Calculated properties

rev-vdW-DF2 predicts that the band of the O-H stretch of hydrogen-bonded OH bonded to Si (the lower in wavenumber of 2 such; one mode per cell) at the reacting site before the step O-H* + O-SiCl3* → (O)2SiCl2* + HCl (earlier: SiCl4 binds at O-H and loses Cl as HCl) on amorphous SiO2 surface model (OH coverage = 4.1 nm⁻²) (1.5 nm² supercell) (remark: not checked against measurements; one small patch, and a learned potential made the glass) has an IR band intensity per simulation cell (electric field along the surface normal) of 0.2 km/mol.
LDA on r²SCAN+rVV10 geometries predicts that a shorted capacitor of wurtzite AlN (0001) between CoAl(110) electrodes (8 cation planes thick, CsCl-type CoAl strained to fit the film, abrupt single-domain model) (remark: the same calculation in r2SCAN+rVV10 missed its lab check; includes any change in the interface's bonding) has an electron barrier with polarization pointing away from the electrode minus that with it pointing toward the electrode of -0.44 eV.
LAK on r²SCAN geometries predicts that an H atom (neighbours Ga at 1.60 Å (which has 3 O), Ga at 2.05 Å (4 O); nearest O at 2.52 and 2.69 Å) at an O vacancy holding one H (charge 0; as H on metal; the missing O was bonded to 2 In and 2 Ga; nearest metals Ga at 1.9 Å, Ga at 2.1 Å, In at 2.2 Å, In at 2.6 Å and Ga at 3.4 Å) in amorphous indium-gallium oxide (2:1 In:Ga) (remark: a learned potential made the glass; it may ionize in a larger cell; this form is never the stable one in HSE06) has a s-like net spin within the atom's PAW radius of 0.007 electrons.
B2GP-PLYP-D3(BJ)//ωB97X-D3(BJ) predicts that gaseous GeCpMe3 (name: (cyclopentadienyl)trimethylgermane) (remark: not checked against measurements; the ion is at best metastable) has an adiabatic electron affinity (optimised anion fragmented but still loosely held together) of -0.56 eV and a VDE (anion optimizes to a loose complex of fragments) of 1.95 eV.
HSE06 on r²SCAN geometries gives an O atom (bonded to 2 In, 1 Ga and 1 Zn; 2.99 Å from the defect) at interstitial H (charge +1; as a hydroxyl; nearest metals Ga at 2.4 Å, Ga at 2.5 Å, Zn at 2.7 Å, Ga at 3.0 Å and Ga at 3.1 Å) in a-InGaZnO4 (remark: such values missed their lab check; a learned potential made the glass) a ¹⁷O quadrupolar coupling constant C_Q of -3.60 MHz.
DFT (PBEsol) predicts that aluminum at the Σ19 (116)[1-10] symmetric tilt boundary of body-centered cubic Mo (1 solute atom per 0.61 nm²) (remark: the same calculation in r2SCAN missed its lab check) has an energy change on moving the solute from a substitutional site in bulk Mo to the most stable segregation site of -0.59 eV.
ωB97M-V//ωB97X-D3(BJ) gives the gas-phase dissociation BCl3(AsH3)⁻ (in loosely held pieces) → BCl2(AsH3) + Cl⁻ (remark: not checked against measurements) an energy of dissociation at 0 K of 3.01 eV.
transition-state theory on optB88-vdW//r²SCAN+rVV10 (no better than guessing on published processes) gives the initial uptake of (cyclopentadienyl)trimethoxohafnium with no inhibitor on wurtzite CoO(0001) with 5.7 bridging OH per nm² (a model of cobalt's native oxide) versus amorphous SiO2 with 4.1 OH per nm² (under 10 Pa of precursor) (remark: r2SCAN+rVV10 missed its lab check on sticking probabilities; first steps on ideal surfaces, not a film's selectivity; one patch of a glass that a learned potential made; the slab has a lower form; this approach missed its lab check on selectivity; this method nearly closes the oxide's gap) a log10 of the uptake rate on oxidised Co over that on SiO2 at 150 °C of 0.0, a log10 of the uptake rate on oxidised Co over that on SiO2 at 250 °C of 0.0 and a log10 of the uptake rate on oxidised Co over that on SiO2 at 350 °C of 0.1.
HSE06 hybrid DFT gives Na_i in ScAl7N8 [Cm] (ordered phase of the alloy) a shortest Na–N bond length, q = +1 of 2.12 angstrom and a shortest Na–N bond length, q = 0 of 2.14 angstrom.
r²SCAN + Landauer transport gives the bcc W(110) / 3 atomic planes of Ta-terminated rock-salt TaN(111) / fcc Cu(111) junction (bottom-to-top order, 10:9:12 commensurate interface supercell (surface cells per layer), max. strain 4.1%, layer-to-layer twist of close-packed rows 0°, then 29°) (remark: this method missed its lab check on sharp joins of pure metals; an idealized interface) an area-normalized resistance of 2.80 fΩ m², a mean electron reflectance for upward incidence from the lower W of 68.9 %, a mean electron reflection probability for incidence from the upper Cu of 76.6 % and a Landauer conductance per unit cross-sectional area of 0.2598 ×10¹⁵ S/m².
TASK on r²SCAN geometries predicts that the extrinsic stacking fault on (111) in GaAs (gallium arsenide) [F-43m] (periodic images 52 Å apart) (remark: not checked against measurements; a shift away from the gap comes only from the repetition) has a computed bandgap narrowing of 0.006 eV, a valence band maximum relative to that of the perfect crystal of 0.017 eV and a conduction band minimum relative to that of the pristine bulk of 0.011 eV.
r2SCAN meta-GGA predicts that C_i in monoclinic zirconia (charge +2, C1 symmetry, local vibrational mode: the 3rd highest of 3) (remark: its lab check passed, but had no case like this; may lie within the host's longitudinal optical band) has a harmonic vibrational frequency shift on substituting ¹³C for the defect's ¹²C of -3.8 cm-1.
r²SCAN+rVV10 predicts that ZnEt2 on the adsorbate-free Ta(110) surface (molecularly adsorbed at 0.81 per nm²) (remark: at best metastable, as a reacted form is lower in r2SCAN+rVV10) has a shortest Zn(adsorbate)-Ta(surface) bond length of 2.73 angstrom, a shortest C(adsorbate)-Ta(surface) bond length of 2.25 angstrom, a shortest H(adsorbate)-Ta(surface) bond length of 2.11 angstrom, a maximum adsorption-induced Zn–C bond length change of 0.333 angstrom, a maximum adsorption-induced C–H bond length change of 0.061 angstrom and a largest change in C-C bond length on adsorption of -0.012 angstrom.
rev-vdW-DF2 predicts that Mn_W with adjacent adsorbed H in monolayer 2H-WS2 without substrate (remark: not checked against measurements) has an Eb for neutral pair from neutral constituents (positive = bound) of 1.17 eV.
TASK on r²SCAN+rVV10 geometries gives a short-circuited Mo(110)/Hf0.5Zr0.5O2(001)/Mo(110) capacitor with a polar Pca2_1 film (8 cation planes thick, ordered alloy, bcc Mo strained to fit the film, abrupt single-domain model, polarization counted from cubic fluorite, with 1/2 F added for each outermost cation at its top interface, at the bottom electrode) (remark: the same calculation in r2SCAN+rVV10 missed its lab check; includes any change in the interface's bonding) an electron barrier with polarization pointing away from the electrode minus that with it pointing toward the electrode of 0.16 eV.
LAK with a full core hole on r²SCAN geometries predicts that an O atom (neighbours Zn at 1.87 Å (which has 3 O), Zn at 2.06 Å (5 O), In at 2.09 Å (5 O), Zn at 2.13 Å (5 O); 2.45 Å from the defect) at an O vacancy (charge +2; the missing O was bonded to 1 In and 3 Zn; nearest metals Zn at 2.0 Å, Zn at 2.3 Å, In at 2.6 Å, Zn at 2.7 Å and Zn at 3.3 Å) in amorphous indium-zinc oxide (1:3 In:Zn) (remark: such values missed their lab check; a learned potential made the glass) has a change in oxygen K-edge X-ray absorption onset energy from that of the same atom without the defect of -0.02 eV and a ΔE_centroid (O K-edge XAS, relative to the same atom without the defect) of 0.13 eV.
rev-vdW-DF2//r²SCAN+rVV10 predicts that the reaction O(surface) + Cl2(g) → 2 Cl(surface) + 1/2 O2(g) on initially clean anatase TiO2(101) after substitution of 3.4 O atoms per nm², each by 2 Cl (surface unit cell of 1.16 nm²) (remark: not checked against measurements) has a mean differential reaction energy over the range from zero to this coverage of -0.08 eV.
r²SCAN on r²SCAN+rVV10 geometries gives the reaction Si-H + H2 → Si-H + H2 of one molecule with one Si-H bond in hydrogenated amorphous silicon nitride (a-SiN:H, 20 at.% H, Si44N62H26 supercell) (at one 1.49 Å Si–H bond selected for a low transition-state energy, attacked Si coordinated by 1 H and 3 N, leaving H by 1 Si) (remark: the same calculation in r2SCAN+rVV10 missed its lab check on reaction energies; the glass is a bond-switching model; an exchange, so it measures only a rearrangement of the glass) an energy change on reaction (starting from the free gas and the empty glass, by-product lost to the gas phase, negative if energetically favoured) of 0.00 eV.
PBE0-D3(BJ)/SMD//B3LYP-D4 with no outer waters predicts that the aqueous equilibrium [Bi(H2O)8]³⁺ + F⁻ ⇌ [BiF(H2O)7]²⁺ + H2O (remark: the same calculation in ωB97M-V/SMD missed its lab check; the method's mean absolute error on like measurements is 8.8 log units) has a decadic logarithm of the complexation constant at 25 °C of 20.9.
r²SCAN+rVV10 gives t-ZrO2 (space group P42/nmc) with uncompensated vacancies on 3.12% of the O sublattice (epitaxially matched to polar-phase (111) at 0% in-plane biaxial strain, oriented to minimize its own energy, Zr32O62 cell) (remark: not checked against measurements) a pseudocubic lattice parameter, shortest axis of 5.075 angstrom, a length of the middle pseudocubic axis of 5.077 angstrom and a longest pseudocubic lattice constant of 5.205 angstrom.
a collision-limit estimate on r²SCAN-D4//PBE0-D3(BJ) predicts that the gas-phase reaction SnF → Sn + F (remark: not checked against measurements; spin-orbit coupling is treated only roughly) has a common logarithm of an upper bound on the high-pressure-limit rate constant in s⁻¹ at 200 °C of -37.5, a common logarithm of an upper bound on the high-pressure-limit rate constant in s⁻¹ at 300 °C of -28.5 and a common logarithm of an upper bound on the high-pressure-limit rate constant in s⁻¹ at 400 °C of -22.1.
ωB97M-V/SMD//B3LYP-D4 predicts that Si-Sn bond breaking by H2O in the water-solvated SiF3-SnH3 cluster model of SiGeSn (associative route in pure H₂O, 3 explicit waters in addition to the reactants) (remark: this method missed its lab check) has a TS4 Gibbs energy ΔG referenced to the separate reactants at 25 °C (transfer of hydrogen) of 36.3 kJ/mol and a free energy of the product complex with respect to the isolated reactants at 25 °C of -67.6 kJ/mol.
BEEF-vdW + harmonic transition-state theory on rescaled rev-vdW-DF2 geometries and vibrations gives inward diffusion of B at the Ru/Si-terminated CsCl-type RuSi(110) surface (1.4 B atoms/nm², from its most stable site up to 2.15 Å deep to that 2.15 to 4.3 Å deep) (remark: not checked against measurements; a host atom moved far off its site) a common logarithm of the first-order rate constant (s⁻¹) at 200 °C of -17.0, a common logarithm of the first-order rate constant (s⁻¹) at 300 °C of -11.8 and a common logarithm of the first-order rate constant (s⁻¹) at 400 °C of -8.2.
optB88-vdW//rev-vdW-DF2 predicts that the *Al(CH3CH(CH2)CH3)2 + *ScCl3 → *Al(CH3CH(CH2)CH3)2Cl + *ScCl2 step over the Al–Sc-terminated Al3Sc (111) facet (remark: this method puts whole depositions too far uphill) has a ΔrE for separately adsorbed species of 0.74 eV.
r²SCAN on r²SCAN+rVV10 geometries gives Al_Hf–V_O complex at the 180° (100) domain wall in orthorhombic Pca2_1 HfO2 (same tetragonal distortion in both domains, no polar-layer offset, q = +1, complex at nonpolar parent coordinates (0, 0, 0) and (0.25, -0.25, -0.25), 3-coordinate O site, 51 Å² of DW per complex, DW motion without O leaving its cation tetrahedron) (remark: not checked against measurements; the wall slides freely from some places; the fixed cell favours places midway through a step; depends on the cell's width; uncorrected for its images' field, which can attract the wall) an overall DW propagation barrier across the defect site (easier direction) of 0.594 eV and a largest overall uphill energy for the domain wall to get past the defect, harder of the two directions of 1.101 eV.
r²SCAN ΔSCF on r²SCAN+rVV10 geometries gives a surface Rh atom (bonded to H and 9 Rh; level with the adsorbate-free surface's top heavy atom; one of 6 alike) beside reacted SiH4 (split into SiH (on Rh) and 3 × H (on Rh)) on bare Rh(111) surface (θ = 1.01 nm⁻²) (remark: its lab check passed, but had no case like this; other products may be lower) a BE(Rh 3d5/2) relative to the Fermi edge with single-line experimental calibration of 306.83 eV, a ΔBE(Rh 3d5/2) vs. the substrate peak of -0.39 eV, a Rh 3d5/2 XPS shift due to initial-state effects, measured from the substrate's own peak of -0.44 eV and a core-hole screening contribution to the Rh 3d5/2 BE shift relative to the substrate signal of 0.05 eV.
optB88-vdW//rev-vdW-DF2 predicts that CH3CH(CH3)OH(ads) → CH3C(CH3)OH(ads) + H(ads) on the Co(0001) surface (remark: the same calculation in rev-vdW-DF2 missed its lab check) has an activation energy from the adsorbed reactant of 1.07 eV and an Ea,app (from the gas-phase reactant) of 0.29 eV.
a collision-limit estimate on PBE0-D3(BJ) predicts that the gas-phase reaction RhCp(CO)(OH2) → RhCp(OH2) + CO (remark: not checked against measurements) has a common logarithm of an upper bound on the high-pressure-limit rate constant in s⁻¹ at 200 °C of -4.7, a common logarithm of an upper bound on the high-pressure-limit rate constant in s⁻¹ at 300 °C of -0.6 and a common logarithm of an upper bound on the high-pressure-limit rate constant in s⁻¹ at 400 °C of 2.3.
r²SCAN+rVV10 predicts that a vacuum-separated HfO2 (001) slab containing 6 cation planes and constructed from the non-centrosymmetric orthorhombic structure (space group Pca2_1) (polar axis [001], 2 NH3 added to each side of the 26 Å² surface cell, positive and negative refer to the as-cut polarization) (remark: not checked against measurements; the film left that phase as it relaxed, and what it became depends on the search) has an excess stress per surface in the direction of the 5.01 Å cell edge (positive values tensile) of -10.25 N/m, an excess stress per surface transverse to the 5.01 Å cell edge (positive values tensile) of -3.77 N/m and an abs. excess shear stress (per face, along the 5.01 Å cell axis) of 0.01 N/m.
r2SCAN meta-GGA gives wurtzite-structure ZnO ((0001) epitaxial film, in-plane biaxial strain +3%) (remark: not checked against measurements) a unit-cell parameter a of 3.333 angstrom and a c-axis lattice constant of 5.036 angstrom.
optB88-vdW//r²SCAN+rVV10 predicts that the reaction Hf(NMe2)4 → Hf(NMe2)3* + NMe2* (Hf(NMe2)4 = tetrakis(dimethylamido)hafnium) at a full inhibitor layer of pyridine (bound by pyridine → C5H4N* + ½ H2; 4.7 per nm²), less one molecule per cell, on pristine Cu(111) (1.48 nm² surface unit cell) (remark: not checked against measurements; from a constrained structure, not a true saddle; the inhibitors move aside, over an unknown barrier) has a saddle-point energy relative to the isolated reactants of 1.73 eV and a reaction barrier from the adsorbed state of 2.90 eV.
ωB97X-D3(BJ) predicts that gaseous SiHMe(OEt)2 (name: diethoxy(methyl)silane (DEMS)) has a θ_min(H–Si–O) of 104 °, a ∠(H–Si–O)_max of 110 ° and an O–Si–O angle of 112 °.